Computed values

HSE06@PBE predicts that CsCl-type TlI has a computed bandgap of 2.28 eV. Measurements on TlI (Cmcm) find a band gap of 2.8 eV.